[HSE06-D3(BJ)//r²SCAN+rVV10] amorphous Si3N4 with 4.3 NH2 and 4.3 NH per nm², etch step (*N)SiF3 + HF(g) + NH3(g) → *NH + NH3(g) + SiF4(g) (HF breaking the last Si-N back bond, with NH3 as the proton's relay; once the site has reacted with 2 HF), at the Si that starts bonded to F at 1.57, F at 1.58, F at 1.59 and N at 1.68 Å, whose 1.68 Å bond breaks, 1.16 nm² cell (remark: r2SCAN+rVV10 missed its lab check on barriers; a higher saddle may lie on the way; a lower path may exist; its edge-sharing tetrahedra may be unusually reactive; one patch of a glass that a learned potential made; one site of one small amorphous model; the reference surface relaxed to a lower form; the surface is metastable, as it has a lower form): activation energy from the adsorbed state = 2.51 eV, TS energy relative to isolated reactants = 1.04 eV, backward activation energy Ea,b (adsorbed products as reference) = 3.04 eV
[RPBE//r²SCAN+rVV10] H-terminated Ge(111) (one H per surface Ge atom), etch step (*Ge)SiF3 + HCl(g) → *GeH + SiClF3(g) (HCl breaking the last Si-Ge back bond), A_cell = 1.25 nm² (remark: r2SCAN+rVV10 missed its lab check on barriers): activation energy from the adsorbed state = 1.74 eV, TS energy relative to isolated reactants = 1.79 eV, backward activation energy Ea,b (adsorbed products as reference) = 2.32 eV, overall reaction barrier, taken as the greatest climb from any state to a later one on the energy profile including desorption = 1.79 eV
[RPBE//r²SCAN+rVV10] α-cristobalite SiO2(101) with 4.9 single silanols per nm², reaction O-Ga(NMe2)2* + H2O → O-Ga(NMe2)(OH)* + HNMe2 (co-reactant's ligand exchange; following O-H* + Ga(NMe2)3 → O-Ga(NMe2)2* + HNMe2; the grafted Ga is bonded to one O and one OH of the surface), 1.63 nm² cell (remark: r2SCAN+rVV10 missed its lab check on barriers; a barrierless path may exist): activation energy from the adsorbed state = 0.16 eV, TS energy relative to isolated reactants = -0.26 eV, reverse energy barrier from the product state before desorption = 0.86 eV, overall barrier for reaction and desorption, taken as the largest uphill energy difference from any earlier to any later state = 0.62 eV
[RPBE//r²SCAN+rVV10] Si(111) with one H on each top Si atom, etch step (*Si)SiF3 + HF(g) + H2O(g) → *SiH + H2O(g) + SiF4(g) (HF breaking the last Si-Si back bond, with H2O as the proton's relay; once the site has reacted with 2 HF), 1.15 nm² slab cell (remark: r2SCAN+rVV10 missed its lab check on barriers; a lower path may exist): activation energy from the adsorbed state = 1.43 eV, transition state energy with respect to the separated reactants = 1.16 eV, transition-state energy relative to the adsorbed products = 2.07 eV
[RPBE//r²SCAN+rVV10] hydroxylated β-Ga2O3(010), with 5.8 terminal OH and 5.8 bridging OH per nm², reaction O-H* + Ga(NMe2)3 → O-Ga(NMe2)2* + HNMe2 (first ligand exchange), 1.37 nm² cell (remark: r2SCAN+rVV10 missed its lab check on barriers; a higher saddle may lie on the way; the saddle covers only a later part of the step): ΔE‡ (from the start of the path) = 0.56 eV, ETS relative to separated reactants = 0.77 eV, energetic span of the reaction path, desorption included (largest rise from any state to a later one) = 0.82 eV
[RPBE//r²SCAN+rVV10] otherwise clean Si(001) 2×1 surface with one C atom in the nearest equivalent outermost-layer site not bonded to the site, reaction SiH2Cl* → SiH2* + Cl* (decomposition of an adsorbed fragment; the group's Cl moves to a surface Si atom that is three or more bonds from its site, and its Si atom bonds to a surface Si atom that is two bonds from its site) at the two atoms of one dimer (Si-SiH2Cl and Si-Cl), in-plane supercell area 2.36 nm² (remark: r2SCAN+rVV10 missed its lab check on barriers; a state with two lone dangling bonds may have a lower, spin-polarized form; the reference surface relaxed to a lower form): activation energy Ea = 0.78 eV, activation energy for the back reaction = 0.96 eV